zinc-blende GaAs (F-43m), Ir on Ga's site, in its lowest form at each charge
functional: r2SCAN
remark: the spin is unsure
relaxation volume (charge 0): -1.9 Å³
slope of the formation energy with tensile biaxial strain in the (001) plane (charge 0, minimum over orientations): -56 meV/%
slope of the formation energy with tensile biaxial strain in the (001) plane (charge 0, maximum over orientations): 43 meV/%
slope of the formation energy with tensile strain under uniaxial stress along [110] (charge 0, minimum over orientations): -28 meV/%
slope of the formation energy with tensile strain under uniaxial stress along [110] (charge 0, maximum over orientations): 21 meV/%

ZnTe (F-43m), Al on Zn's site next to Al on Zn's site, in its lowest form at each charge
functional: DD-r²SCAN
remark: not checked against measurements
relaxation volume (charge 0): 7.9 Å³
slope of the formation energy with tensile biaxial strain in the (001) plane (charge 0, minimum over orientations): -35 meV/%
slope of the formation energy with tensile biaxial strain in the (001) plane (charge 0, maximum over orientations): 1 meV/%
slope of the formation energy with tensile strain under uniaxial stress along [110] (charge 0, minimum over orientations): -34 meV/%
slope of the formation energy with tensile strain under uniaxial stress along [110] (charge 0, maximum over orientations): 8 meV/%

elemental silicon-I, H–Ag complex (H_{i}–Ag_{Si}), global-minimum configuration found for each charge state
functional: r2SCAN
remark: the spin is unsure
relaxation volume (charge 0): 13.7 Å³
slope of the formation energy with tensile biaxial strain in the (001) plane (charge 0): -105 meV/%
slope of the formation energy with tensile strain under uniaxial stress along [110] (charge 0, minimum over orientations): -71 meV/%
slope of the formation energy with tensile strain under uniaxial stress along [110] (charge 0, maximum over orientations): -28 meV/%

hafnium zirconate (HfZrO4) (Pc, #7), Ta–Mg complex (TaHf–MgHf), ordered alloy, lowest-energy configuration for each charge state
functional: HSE06
remark: not checked against measurements
relaxation volume (charge -2, Fermi level at the valence band top): 0.9 Å³
relaxation volume (charge -2, Fermi level at the conduction band bottom): -2.6 Å³

alpha-Al2O3 (R-3c), Y on Al's site next to Y on Al's site, in its lowest form at each charge
functional: HSE06
remark: not checked against measurements
relaxation volume (charge +1, Fermi level at the valence band top): 25.4 Å³
relaxation volume (charge +1, Fermi level at the conduction band bottom): 33.6 Å³

cubic yttrium sesquioxide (Ia-3, #206), F–Al complex (FO–AlY), global-minimum configuration found for each charge state
functional: DD-r²SCAN
remark: not checked against measurements
relaxation volume (charge -1, Fermi level at the valence band top): 1.5 Å³
relaxation volume (charge -1, Fermi level at the conduction band bottom): -3.1 Å³
slope of the formation energy with tensile biaxial strain in the (001) plane (charge -1, Fermi level at the valence band top, minimum over orientations): -33 meV/%
slope of the formation energy with tensile biaxial strain in the (001) plane (charge -1, Fermi level at the valence band top, maximum over orientations): 5 meV/%
slope of the formation energy with tensile strain under uniaxial stress along [110] (charge -1, Fermi level at the valence band top, minimum over orientations): -73 meV/%
slope of the formation energy with tensile strain under uniaxial stress along [110] (charge -1, Fermi level at the valence band top, maximum over orientations): 68 meV/%

TaSi2 (P6222), interstitial Cl, another low site, Cl next to 5 Si and 2 Ta, host Si displaced off the lattice sites, 0.87 Å from the nearest ideal Si site
functional: r2SCAN
remark: rough, from a coarse k-mesh
relaxation volume: 24.3 Å³

β-Ga2O3 (C2/m), Fe on Ga's site next to Si on Ga's site, in its lowest form at each charge
functional: HSE06
remark: not checked against measurements
relaxation volume (charge +1, Fermi level at the valence band top): -2.8 Å³
relaxation volume (charge +1, Fermi level at the conduction band bottom): 4.7 Å³

m-hafnium(IV) oxide, Si–Sc complex (SiHf–ScHf), global-minimum configuration found for each charge state
functional: HSE06
remark: not checked against measurements
relaxation volume (charge -1, Fermi level at the valence band top): 0.5 Å³
relaxation volume (charge -1, Fermi level at the conduction band bottom): 0.4 Å³
slope of the formation energy with tensile biaxial strain in the (001) plane (charge -1, Fermi level at the valence band top): 43 meV/%
slope of the formation energy with tensile strain under uniaxial stress along [100] (charge -1, Fermi level at the valence band top): -87 meV/%

4H-SiC (P63mc), Mg on Si's site next to Mg on Si's site, in its lowest form at each charge
functional: HSE06
remark: the spin is unsure; not checked against measurements
relaxation volume (charge 0): 15.0 Å³
slope of the formation energy with tensile biaxial strain in the (001) plane (charge 0): -431 meV/%
slope of the formation energy with tensile strain under uniaxial stress along [100] (charge 0, minimum over orientations): -200 meV/%
slope of the formation energy with tensile strain under uniaxial stress along [100] (charge 0, maximum over orientations): -156 meV/%

A-lanthanum sesquioxide, B interstitial (B_{i}), in the lowest-energy configuration along its migration path
functional: r2SCAN
remark: a rival form or path lies close; not checked against measurements
relaxation volume (charge -1, Fermi level at the valence band top): 25.0 Å³
relaxation volume (charge -1, Fermi level at the conduction band bottom): 24.7 Å³

monoclinic ZrO2 (P21/c), Si on Zr's site next to Y on Zr's site, in its lowest form at each charge
functional: r2SCAN
remark: not checked against measurements
relaxation volume (charge -1, Fermi level at the valence band top): 12.5 Å³
relaxation volume (charge -1, Fermi level at the conduction band bottom): 12.4 Å³
slope of the formation energy with tensile biaxial strain in the (001) plane (charge -1, Fermi level at the valence band top): 9 meV/%
slope of the formation energy with tensile strain under uniaxial stress along [100] (charge -1, Fermi level at the valence band top): -68 meV/%